First-principles data

NaLaPo2 (R-3m) by r2SCAN+rVV10 → volume 36 Å³ per atom
CsRbV2O6 (C2/c) by r²SCAN → formation energy -2.5 eV per atom
ordered Mg4.5Zn0.5Ga (P4/mmm) by r²SCAN → volume 20 Å³ per atom
K3Ce2USe6 (C2/m) by HSE → calculated least direct gap 1.24 eV